{"formula": "homogeneous gas reaction in which MoF6 and Zn(C2H5)2 swap ligands to yield Mo(C2H5)F5 and Zn(C2H5)F", "xc": "transition-state theory with Eckart tunneling on ωB97M-V//ωB97X-D3(BJ)", "remark": "not checked against measurements", "log10 P_rxn (per collision, T = 100 °C, high-pressure limit)": -11.3, "log10 P_rxn (per collision, T = 200 °C, high-pressure limit)": -10.2, "log10 P_rxn (per collision, T = 300 °C, high-pressure limit)": -9.4, "log10 P_rxn (per collision, T = 400 °C, high-pressure limit)": -8.9}
{"formula": "Ti at the (11-23)[1-100] symmetric tilt grain boundary of hcp Ru", "case": "substituting on the most compressed Ru site, one solute atom per 0.83 nm²", "xc": "r2SCAN", "remark": "this method missed its lab check", "segregation energy from substitutional solution in bulk ruthenium (negative when the solute is bound) [eV]": -0.09}